crystal & space group & method & c11 [GPa] & c12 [GPa] & c13 [GPa] & c33 [GPa] & c44 [GPa] \\
\hline
InCu3O2 & R-3m, #166 & MACE-MPA-0 (machine-learned potential) & 59.34 & 50.03 & 29.63 & 43.09 & -4.95 \\